Calculations on one O2 molecule on an unsupported monolayer of h-BN perforated by an N-centred four-atom vacancy cluster with 6 singly H-capped rim atoms with HSE06-D3(BJ) on r²SCAN+rVV10 geometries (remark: r2SCAN+rVV10 missed its lab check on the few such cases measured; partly strain, at r2SCAN+rVV10's lattice constant) yield an energy relative to the free gas (at the transition state for passing through) of 1.11 eV and a barrier to pass through the sheet from its physisorption well of 1.22 eV.